Computed values

[rev-vdW-DF2] BHCl adsorbed on Rh(111): nearest surface Rh distance from adsorbate B = 2.11 angstrom, nearest surface Rh distance from adsorbate Cl = 2.41 angstrom, B–H bond length in the adsorbate = 1.21 angstrom, B–Cl bond length in the adsorbate = 1.91 angstrom